First-principles data

r²SCAN+rVV10 shifted to the HSE06 gap predicts that BaNaIF2 [P4mm, No. 99] has a refractive index extrapolated to infinite wavelength of 1.65, an ε_inf of 2.73, a real refractive index (589 nm) of 1.68, a zero-frequency electronic birefringence Δn(0) of 0.032, a birefringence value (Δn) at λ = 589 nm of 0.037 and a reciprocal dispersive power of 35.
r2SCAN gives Al3PdLa3Ge2 [P-62m, No. 189] an occupation n_5d per La atom of 2.2, a normalized first moment of the occupied La 5d projected density of states about E_F of -2.37 eV, an occupation n_4f per La atom of 0.2, a normalized first moment of the occupied La 4f projected density of states about E_F of -1.82 eV, an occupation n_4d per Pd atom of 9.2 and a normalized first moment of the occupied Pd 4d projected density of states about E_F of -3.74 eV.
r2SCAN predicts that Ba3Sr(C2O4)4 [P1] has an energy separation between the two highest valence bands of 0.02 eV.
r2SCAN predicts that Mg8Sn3Ge [Pm-3m] has a volume per atom of 25 A^3/atom.
r²SCAN+U+rVV10 predicts that WTl2CsBr8 [P2/m, No. 10] has an average QTAIM atomic volume of Cs of 38.1 Å³, an average QTAIM atomic volume of Tl of 29.4 Å³, an average QTAIM atomic volume of W of 14.2 Å³ and an average QTAIM atomic volume of Br of 36.3 Å³.
r2SCAN predicts that AgCu7 [P-1, No. 2] has a bulk modulus B_0 of 152 GPa.
r²SCAN+U shifted to the HSE06 gap predicts that NiV2O6·4H2O [C2/c, No. 15] has a refractive index at 589 nm in a direction 29° from the a axis of 1.85, a n at 589 nm along the indicatrix axis 51° from the crystallographic c axis of 1.93 and a RI at 589 nm (along b) of 1.96.
r²SCAN+rVV10 gives SnAgBr3 [P2_1/m, No. 11] a nearest-neighbour Sn–Br distance of 2.75 Å and a nearest-neighbour Ag–Br distance of 2.81 Å.
r2SCAN gives Ga3CrTi4 [I4/mmm, No. 139] (remark: metallic, and in good metals electrons carry most of the heat) a bulk-to-shear modulus ratio of 3.28, a longitudinal sound velocity of 5.65 km s⁻¹, a speed of sound (transverse waves) of 2.63 km s⁻¹, a Debye-averaged speed of sound of 2.96 km s⁻¹, a Debye temp. of 357 K and a theoretical minimum κ_L of 1.0 W/(m·K).
r2SCAN predicts that Hf2Am2O7 [Fd-3m, No. 227] has a formation energy relative to the convex hull of 0.0 meV/atom, a cohesive energy of the solid of 6.98 eV/atom, a density of 10.58 g/cm^3 and a DFT+SOC formation energy of -3.612 eV/atom.
r2SCAN gives Ca2Cu3ZnGa4 [P-4m2] a mean Bader charge on calcium atoms of 1.40 e, a mean Bader charge on copper atoms of -0.56 e, a mean Bader charge on zinc atoms of -0.17 e and a mean Bader charge on gallium atoms of -0.24 e.
HSE06 predicts that NiZrP2 [Pnma, No. 62] has a computed band-gap energy of 0.0 eV.
r²SCAN+U shifted to the HSE06 gap gives CeK2CsF6 [R3, No. 146] a refractive index extrapolated to infinite wavelength of 1.42, an ε_inf of 2.01, a real refractive index (589 nm) of 1.43, a zero-frequency electronic birefringence Δn(0) of 0.002, a birefringence value (Δn) at λ = 589 nm of 0.002 and a reciprocal dispersive power of 80.
r2SCAN gives PdNb2Ta7 [P-1, No. 2] a Ta-5d N(E_F) per eV per Ta atom of 0.88, a Nb-4d N(E_F) per eV per Nb atom of 0.82 and a Pd-4d N(E_F) per eV per Pd atom of 0.30.
r2SCAN predicts that Ga3Sc4Y2N3 [C2/c, No. 15] has a main component V_zz of the EFG tensor at Y of 2.48 ×10²¹ V/m² and an EFG asymmetry (Y) of 0.07.
r²SCAN+rVV10 gives La3PbI3 [I4_132, No. 214] a small-sphere absorption in water over the 400–700 nm range of 16 μm²/μm³ and a small-sphere absorption in water over the 700–1350 nm range of 15 μm²/μm³.